compound	space group	system	functional	result	measured
cubic SiC7	P-43m, No. 215	-	GGA-PBE	lattice parameter along the a axis 3.810 Å	-
monoclinic Al3As2Sb	Cm, No. 8	Zn-on-Al substitution (next to 3 As and 1 Sb), 1/15 substitution	GGA-PBE	lattice parameter along the a axis 7.201 Å; lattice parameter b 12.52 Å; lattice parameter c 4.142 Å; mean dopant-site bond length (CN = 4) 2.533 Å; ΔV/V (per-atom volumes) -0.248 %	-
orthorhombic InOCl	Pmmn, No. 59	-	PBE+D3(BJ)	lattice parameter along the a axis 3.557 Å; lattice parameter b 4.105 Å; lattice parameter c 8.087 Å; D_calc 4.676 g/cm^3; ⟨dNN⟩ 2.278 Å; mean interlayer d-spacing 8.087 Å	density = 4.64 g/cm³
HfZr2TiN4	Pmm2	Bi substituting for Zr (site 2 of 2), 12.5% Bi	GGA-PBE	lattice parameter along the a axis 3.210 Å; lattice parameter b 4.556 Å; lattice parameter c 6.439 Å; mean dopant-site bond length (CN = 6) 2.367 Å; ΔV/V (per-atom volumes) 2.697 %	-